Calculated properties

According to rev-vdW-DF2//r²SCAN+rVV10, the reaction O-V(NEtMe)3* + H2O → O-V(NEtMe)2(OH)* + HNEtMe (co-reactant's ligand exchange; following O-H* + V(NEtMe)4 → O-V(NEtMe)3* + HNEtMe; the grafted V is bonded to one O of the surface) on α-cristobalite SiO2(101) with 4.9 single silanols per nm² (1.63 nm² cell) (remark: not checked against measurements) has a reactant adsorption energy (negative if bound) of -0.59 eV, an energy of reaction between isolated reactants and isolated products of -0.09 eV, a best-site reaction energy including product desorption, from separated reactants to separated products (best of the sites found) of -0.35 eV, a reaction energy ΔE, separated reactants → adsorbed products (before desorption) of -0.67 eV and a ΔE_des of the gaseous product of 0.58 eV.
At the HSE06-D3(BJ)//r²SCAN+rVV10 level, the etch step SF6(g) → F (on 1 Si) + SF5 (near the surface, with no covalent bond to it), with the surface's N-Si and N-Si parted (SF6 breaking its S-F bond) on bare β-Si3N4(10-10) (1.32 nm² cell) (remark: not checked against measurements) shows an E_ads of the reactant (negative if bound) of -0.32 eV and an E(product) − E(separated reactants) of -2.17 eV.
According to rev-vdW-DF2//r²SCAN+rVV10, the reaction O-In(NMe2)2* + H2O → O-In(NMe2)(OH)* + HNMe2 (co-reactant's ligand exchange; following O-H* + In(NMe2)3 → O-In(NMe2)2* + HNMe2; the grafted In is bonded to one O and one OH of the surface) on hydroxylated rutile SnO2 (110) surface with terminal and bridging OH densities of 4.7 and 4.7 nm⁻² respectively (1.29 nm² simulation cell) (remark: not checked against measurements; sensitive to the slab's thickness; the starting fragment isn't quite the equation's) has a reactant adsorption energy (negative if bound) of -0.92 eV, an energy of reaction between isolated reactants and isolated products of -0.22 eV, a best-site reaction energy including product desorption, from separated reactants to separated products (best of the sites found) of -0.35 eV, a reaction energy ΔE, separated reactants → adsorbed products (before desorption) of -0.98 eV and a ΔE_des of the gaseous product of 0.76 eV.
According to rev-vdW-DF2//r²SCAN+rVV10, the etch step F2(g) → F (on a further Si) + F (on the site's neighbour Ge and the site's own Si), with the surface's Ge-Si (the named bond) parted (the first reaction of F2 near the Si-Ge back bond of (*Ge)2(*GeF)SiF; Ge in place of three of the site's Si neighbours) on (100) silicon with a 2×1 dimer reconstruction and every dimer atom singly F-terminated (lateral cell size: 1.18 nm²) (remark: not checked against measurements) has an E_ads of the reactant (negative if bound) of -0.12 eV and an E(product) − E(separated reactants) of -5.61 eV.
According to HSE06-D3(BJ)//r²SCAN+rVV10, the etch step H2O2(g) → H2O (near the surface, with no covalent bond to it) + O (on a further C and a further H), with the surface's C-H parted (the first reaction of H2O2 near the C-C dimer bond of (*C)2(*CH)CH) on H-saturated diamond(100)-(2×1) dimer rows, one H per dimer atom (in-plane supercell area: 1.01 nm2) (remark: not checked against measurements) has a reactant adsorption energy before reaction (negative means binding) of -0.16 eV and an E(product) − E(separated reactants) of -3.13 eV.
According to HSE06-D3(BJ)//r²SCAN+rVV10 with a ωB97M-V cluster correction, the reaction Ge-H* + Si2Cl6 → Ge-Si(SiCl3)Cl2* + HCl (ligand exchange on a hydrogen-ended surface; SiCl3 = trichlorosilyl) on Ge(111) terminated by one H atom per outermost Ge atom (1.25 nm² simulation cell) (remark: not checked against measurements) has a reactant adsorption energy (negative if bound) of -0.53 eV, an energy of reaction between isolated reactants and isolated products of 0.17 eV, a reaction energy ΔE, separated reactants → adsorbed products (before desorption) of -0.04 eV and a ΔE_des of the gaseous product of 0.21 eV.
According to rev-vdW-DF2//r²SCAN+rVV10, the reaction CH3Cl(g) → CH3* + Cl* (dissociative adsorption; CH3 goes to the C atom and Cl to the Si atom) at two bonded surface atoms (bare Si and bare C) on otherwise H-covered 4H-SiC(11-20) (1.07 nm² cell) (remark: not checked against measurements) has an E_ads before reaction (negative = bound) of -0.66 eV and an energy of reaction from isolated reactants to product of -3.40 eV.
At the HSE06-D3(BJ)//r²SCAN+rVV10 level, the reaction Al(CH3)3(g) → Al(CH3)2* + CH3* (dissociative adsorption) at the two atoms of one dimer (bare As and bare As) on clean InAs(001) β2(2×4) (at a top dimer, A_cell = 2.96 nm²) (remark: not checked against measurements) shows a reactant adsorption energy (negative if bound) of -1.16 eV, an energy of the product relative to the separated reactants of -0.28 eV and an energy of the product at the best site found, relative to the separated reactants of -0.90 eV.